compound  space group  system  theory  remark  result
a free-standing (001) film of 6 cation layers cut from β (C2/m) Ga2O3  -  indexed on a 12.2 × 3.0 × 5.8 Å cell, 2×1 cell, with 2 HCl taken up on each face per 37 Å² cell  r²SCAN+rVV10  not checked against measurements  mean bond length of OH bound to 2 cations (at the surface) 1.92 Å; mean Bader charge of OH bound to 2 cations (at the surface) -0.66 e
amorphous SiO2 with 4.1 OH/nm²  -  reaction O-H* + MoO2Cl2 → O-MoO2Cl* + HCl at a full inhibitor layer of (3-aminopropyl)triethoxysilane (bound by APTES + H* → SiC7H18NO2* + C2H6O; 1.4 per nm²), lateral cell area: 1.45 nm²  HSE06-D3(BJ)//r²SCAN+rVV10  not checked against measurements; an unconfirmed saddle; one patch of a glass that a learned potential made; the slab has a lower form  transition-state energy (relative to the separated reactants) 0.06 eV; activation barrier (from the adsorbed state) 1.15 eV
Al3Sc  Pm-3m  Cl on Al's site  PBEsol  not checked against measurements  formation energy relative to that of Cl's most stable site (extreme Al-rich limit, where a native defect costs no energy) 1.08 eV; formation energy relative to that of Cl's most stable site (extreme Sc-rich limit, where a native defect costs no energy) 0.00 eV; formation energy relative to that of Cl's most stable site (chemical potentials midway between their two extremes) 0.00 eV
bare W(110) versus amorphous Si3N4 with 4.3 NH2 and 4.3 NH per nm²  -  initial uptake of tetrakis(dimethylamido)hafnium after the inhibitor HCOOH (100 Pa; a layer with a one-molecule gap in each cell wherever it stays), precursor partial pressure 10 Pa  transition-state theory on rev-vdW-DF2//r²SCAN+rVV10 (no better than guessing on published processes)  this method missed its lab check on sticking probabilities; first steps on ideal surfaces, not a film's selectivity; one patch of a glass that a learned potential made; the slab has a lower form; this approach missed its lab check on selectivity; uptake on Si3N4 is rough; uptake on W(110) may be too high  log10 of the uptake rate on W(110) over that on Si3N4 (150 °C) -5.3